transition-state theory with Eckart tunneling on r2SCAN-D4//ωB97X-D3(BJ) gives the gas-phase silylation Co(tmeda)Cl2 + SiH2Cl2 → Co(SiHCl2)(tmeda)Cl + HCl (tmeda: tetramethylethylenediamine) (remark: not checked against measurements) a log10(k$_{∞}$/cm³ molecule⁻¹ s⁻¹) at 100 °C of -31.4, a log10(k$_{∞}$/cm³ molecule⁻¹ s⁻¹) at 200 °C of -28.1, a log10(k$_{∞}$/cm³ molecule⁻¹ s⁻¹) at 300 °C of -25.9 and a log10(k$_{∞}$/cm³ molecule⁻¹ s⁻¹) at 400 °C of -24.3.
PBEsol predicts that interstitial N next to a vacancy of Al in Al3Lu in Pm-3m (remark: not checked against measurements) has a formation energy relative to the most stable N site in the extreme Al-rich limit, where a native defect has zero formation energy of 1.25 eV, a formation energy relative to the most stable N site in the extreme Lu-rich limit, where a native defect has zero formation energy of 0.20 eV and a defect formation energy relative to the lowest-energy N site, with chemical potentials halfway between their extremes of 0.66 eV.
PBEsol ΔSCF on r2SCAN+rVV10 geometries predicts that a surface O atom (bonded to 2 Hf, and to Ru of the adsorbate; level with the adsorbate-free surface's top heavy atom) beside intact adsorbed Ru(EtCp)2 on bare (001) surface of monoclinic HfO$_{2}$ (coverage 0.95 per nm²) (remark: its lab check passed, but had no case like this; the surface is metastable, as it has a lower form; partly dissociated, with a bond stretched by over 18%; a bond of the surface opens) has an O 1s BE (vs. E$_{vac}$ of the adsorbate-free surface, one-point calibration to experiment) of 535.86 eV and an E$_{B}$(O 1s) − E$_{B}$(substrate O 1s) of -0.32 eV.
HSE06 ΔSCF gives a Hf atom (bonded to 6 O at 1.98 to 2.30 Å; 3.4 Å from the defect's centre; at the interface) at an O vacancy with added 2 H (charge +4; 0.7 Å into the amorphous HfO2 from the interface) in a stack of HfO$_{2}$ on In$_{3}$GaZn$_{2}$O$_{8}$ (both amorphous) (remark: atoms' shifts narrowly missed their lab check; one small model of the interface; includes a wider rearrangement of the stack; the passivant doesn't stay bonded at the defect; the frozen core made Hf's shifts 21% too large in test molecules) an E$_{B}$(Hf 4f, with defect) − E$_{B}$(Hf 4f, same atom without defect) of 0.69 eV.
r2SCAN gives an O atom (bonded to 3 Ga; 2.81 Å from the defect) at an O vacancy holding one H (charge +1; as H on metal; the missing O was bonded to 1 In and 2 Ga; nearest metals Ga at 1.8 Å, Ga at 2.2 Å, In at 3.3 Å, In at 3.4 Å and Ga at 3.5 Å) in amorphous In-Ga-Zn-O (In:Ga:Zn = 1:2:1) (remark: not checked against measurements; a learned potential made the glass; without the cell's charged background, about 0.2 eV higher per unit of positive charge; with the core hole its sign may differ) an O 1s XPS binding energy shift (initial-state approximation) referenced to the mean of all O sites in the defect-free film of 0.29 eV and an initial-state ΔBE(O 1s) vs. the same atom without the defect of 0.34 eV.
optB86b-vdW on r2SCAN geometries gives osmium diffusion by exchange with a vacancy in hexagonal pentatitanium trisilicide in P6$_{3}$/mcm, no. 193 (on Ti's site, paired with a vacancy of Ti) (remark: the same calculation in r2SCAN missed its lab check) an extrinsic diffusion activation energy (fixed vacancy concentration) of 2.95 eV.
r2SCAN+rVV10 + harmonic transition-state theory on rescaled r2SCAN geometries and vibrations predicts that interstitial iodine ($\mathrm{I_{i}}$) diffusion in hexagonal tantalum(III) nitride in P$\bar{6}$2m, no. 189 (at rest I takes a site of N and pushes that atom out, in the fastest direction, along [001]) (remark: not checked against measurements; the small cell strains the interstitial, raising its energy; the small cell strains the saddle, raising its energy; one saddle of the network is mostly a move of host atoms, with an assumed prefactor; a lower path may have been missed; most of the impurity would be trapped at vacancies, so a measured diffusivity would be lower) has a common logarithm of the diffusion constant in m² s⁻¹ at 100 °C of -60.4, a common logarithm of the diffusion constant in m² s⁻¹ at 400 °C of -36.6, a common logarithm of the diffusion constant in m² s⁻¹ at 800 °C of -25.6, an apparent activation energy of the diffusion coefficient at 400 °C of 3.95 eV and a log₁₀ of the diffusivity prefactor in m²/s at 400 °C of -7.0.
ωB97M-V without VV10//ωB97X-D3(BJ) predicts that gaseous SbH2(OtBu) (name: (tert-butoxo)dihydridoantimony) (remark: not checked against measurements) has a rotationally averaged electronic polarisability in the static limit of 14.4 Å3.
RPBE on r2SCAN geometries predicts that lanthanum diffusion by exchange with a vacancy in tetragonal niobium trialuminide in I4/mmm, no. 139 (on Al's site, paired with a vacancy of Al, rich limits set by the pure elements or spontaneous vacancies, ignoring other compounds) (remark: the same calculation in r2SCAN missed its lab check; diffusion in real samples may be far faster) has a Q with thermal equilibrium vacancies (Nb-rich limit) of 2.92 eV and a Q with thermal equilibrium vacancies (Al-rich limit) of 3.48 eV.
HSE06 predicts that a defect pair of tungsten substituting for indium and a vacant gallium site in monoclinic indium gallium zinc oxide in P2/m, no. 10 (Ga and Zn ordered in rows, charge -1, spin 1/2, on the In site with 6 O at a mean 2.19 Å, about C1 symmetry, nucleus: W with 6 O at 1.80 to 2.10 Å, part of the defect and with the most spin) (remark: sensitive to the k-mesh) has an integrated spin magnetization in the atom's Voronoi volume of 0.776 electrons, a PAW-sphere s spin population of the atom of 0.062 electrons, a l = 1 component of the spin population in the atom's PAW sphere of 0.002 electrons, a d contribution to the site's PAW-sphere spin magnetisation of 0.749 electrons and a f component of the site's PAW-sphere spin magnetisation of 0.001 electrons.
RPBE//rev-vdW-DF2 predicts that a layer of adsorbed NH$_{2}$ on Al-terminated D0₂₃-ZrAl$_{3}$(110) (1.47 nm² cell) (remark: not checked against measurements; the surface itself rearranges; at best metastable in rev-vdW-DF2; lies above a mixture of thinner and denser layers in rev-vdW-DF2; may be far too high, as forms that rebuild the surface were set aside) has a mean reaction energy per adsorbate for forming the adlayer from NH$_{3}$(g) and H$_{2}$(g), at 15.0 nm⁻² of 0.14 eV.
HSE06 predicts that the calcium interstitial in CuAu-I ordered InGaAs$_{2}$ in P$\bar{4}$m2, no. 115 (an ordered alloy, in the lowest form on its migration path) (remark: a rival form or path lies close; not checked against measurements) has a relaxation volume at charge +2, Fermi level at the top of the valence band of 27.1 Å3 and a relaxation volume (charge state +2, electron reservoir at the CBM) of 60.4 Å3.
ωB97M-V/SMD//B3LYP-D4 predicts that the aqueous cleavage of the Si-N bond of Si(SiH3)(NH2)2-NHSiH3 (a cluster model of silicon-rich nitride) by HF with H3O⁺ (3 further explicit waters, etchant at 1 mol/L, its parts already together, associative path) (remark: this method missed its lab check; the change with temperature is unreliable; probably overstates the barrier, as another protonated group would leave first; ωB97M-V's Si-N barriers are far below those from measured etch rates) has a Gibbs free energy barrier at 80 °C (largest rise from the reactants or any preceding minimum, including off-path minima) of 41.4 kJ mol⁻¹ and a log₁₀(k$_{TST}$/s⁻¹) per bond (80 °C, [preassociated etchant] = 1 M) of 6.8.
rev-vdW-DF2 predicts that *NH$_{3}$ → *NH$_{2}$ + *H on CH$_{2}$CHCH$_{2}$*-precovered Mo(321), 2.7 CH$_{2}$CHCH$_{2}$* nm⁻² (1.11 nm² cell) (remark: not checked against measurements) has a reaction energy with each species adsorbed separately of -1.28 eV.
r2SCAN gives Hf-doped ZnO (P63mc, 6.25% of Zn sites substituted, 2.6×10²¹ cm⁻³) (periodic array of neutral dopants, at the undoped r2SCAN lattice, site symmetry 3m, no spin-orbit coupling) (remark: not checked against measurements; another form is close in energy, and other methods may prefer it) an electron Fermi energy (E$_{F}$ − E$_{c}$) with the donors replaced by host atoms and their electrons compensated by jellium of 2.436 eV.
RPBE//rev-vdW-DF2 predicts that the reaction Ru(dmbd)(CO)3(g) + 17/3 O3(g) → Ru(s) + 6 CO2(g) + 3 CO(g) + 5 H2O(g) (dmbd: 2,3-dimethylbutadiene) (remark: this method missed its lab check, putting depositions too far uphill) has a ZPE-uncorrected reaction energy (electronic energies only) of -40.45 eV, a reaction free energy at 200 °C with each gas at 1 bar of -45.29 eV, a reaction free energy at 300 °C with each gas at 1 bar of -46.30 eV and a reaction free energy at 400 °C with each gas at 1 bar of -47.31 eV.
PBEsol on HSE06 geometries predicts that a defect pair of germanium substituting for aluminum and hafnium substituting for aluminum in sapphire (aluminum(III) oxide) (charge -1, spin 1/2, about C3 symmetry, nucleus: O with 2 Al at 1.78 to 1.79 Å and 1 Hf at 2.00 Å, 2.66 Å from the atom with the most spin, mean of 3 alike) has a Fermi contact hyperfine coupling a$_{iso}$ of ¹⁷O of -3.39 MHz, a ¹⁷O anisotropic HFCC A$_{aniso}$ (A∥ = A$_{iso}$ + 2A_aniso) of -3.20 MHz, a ¹⁷O quadrupolar coupling constant C$_{Q}$ of -3.33 MHz and an integrated spin magnetization in the atom's Voronoi volume of 0.026 electrons.
r2SCAN predicts that Ru at the Σ7 (321)[-111] symmetric tilt grain boundary in fcc Rh (substituting for Rh 3.4 Å from the boundary plane, one solute atom per 0.81 nm²) (remark: this method missed its lab check) has an energy of the segregated solute minus that of the solute on a substitutional site in bulk Rh of 0.06 eV.
LAK on r2SCAN geometries gives a Ga atom (neighbours O at 1.79, 1.90, 1.90 and 1.94 Å; nearest metal Ga at 3.09 Å; 4.75 Å from the defect) at an O vacancy (charge +1; the missing O was bonded to 2 Ga and 1 Zn; nearest metals Ga at 1.7 Å, Ga at 1.7 Å, Zn at 2.1 Å, Zn at 3.6 Å and Zn at 3.8 Å) in amorphous oxide of Ga and Zn in the atomic ratio 2:1 (remark: not checked against measurements; a learned potential made the glass; the isotropic part lacks core polarization; this form is never the stable one in HSE06) an isotropic hyperfine coupling a$_{iso}$ of gallium-69 of 24.0 MHz, a principal ⁶⁹Ga hyperfine coupling constant of smallest magnitude of 22.3 MHz, a gallium-69 principal hyperfine parameter A of intermediate magnitude of 22.5 MHz and a ⁶⁹Ga hyperfine principal value (largest in magnitude) of 27.0 MHz.
PBEsol on r2SCAN+rVV10 geometries gives a (001) superlattice of perovskite CaTiO3 and CaHfO3 (1 and 1 cation planes in turn, stress-free, space group P21, pseudocubic axes a ≤ b) (remark: not checked against measurements) an avg. Ca Born effective charge (BEC, aa component) of 2.40 e, a ⟨Z*$_{bb}$⟩ of Ca of 2.46 e, a mean Born effective charge Z*$_{cc}$ of Ca of 2.44 e, an avg. Ti Born effective charge (BEC, aa component) of 6.22 e, a ⟨Z*$_{bb}$⟩ of Ti of 6.16 e and a mean Born effective charge Z*$_{cc}$ of Ti of 5.81 e.
ωB97X-D3(BJ) predicts that the vapor-phase conversion of RhH(PF$_{3}$)$_{3}$ into RhH$_{2}$(SiHCl$_{2}$)(PF$_{3}$)$_{3}$ via SiH$_{2}$Cl$_{2}$ oxidative addition has a Rh partial charge in the first reactant (Hirshfeld scheme) of -0.06 e, a reacting Si-H bond distance in reactant 2 of 1.47 Å, a Mayer's bond order for the reacting silicon-hydrogen bond in the second-listed reactant of 0.94 and a Si Hirshfeld charge (reactant 2) of 0.35 e.
PBEsol ΔSCF on HSE06 geometries predicts that an O atom (bonded to 1 H at 1.01 Å and 2 Ge at 1.89 to 1.98 Å; bonded to the added H; 0.6 Å into the amorphous GeO2 from the interface) at interstitial H (charge +1; 1.0 Å into the amorphous GeO2 from the interface) in a stack of GeO2 on Ge(001) (remark: atoms' shifts narrowly missed their lab check; one small model of the interface) has a core-level shift (CLS) of O 1s from its mean binding energy inside the pristine (defect-free) amorphous GeO$_{2}$ of 1.34 eV, an oxygen 1s chemical shift excluding final-state screening, referred to the average photoemission line inside the amorphous GeO$_{2}$ film without the defect of 1.78 eV and an O 1s CLS, screening part (ref. mean line inside defect-free a-GeO$_{2}$) of -0.44 eV.
HISS gives near-interface C_O in an a-SiO$_{2}$/a-InGaZnO$_{4}$ stack (6.4 Å into the amorphous InGaZnO4 from interface 2) (remark: one site in one model; the glass itself may hold the carrier; includes a wider rearrangement of the stack; an unsure charge correction; its depth differs with its charge; the same calculation in HSE06 missed its lab check) an ε(+6/+4) − E$_{VBM}$, a-InGaZnO$_{4}$ of 2.78 eV.
TASK gives an N vacancy decorated with 2 H atoms in the interfacial region of Al$_{2}$O$_{3}$ on GaN(0001) (4.1 Å into the GaN from interface 1, the Ga face, (0001), of GaN against Al2O3) (remark: one site in one model; shallow levels aren't counted) a lowest-energy charge state with the Fermi level at the GaN valence band edge of 3 e and a q (E$_{F}$ at GaN CBM) of -1 e.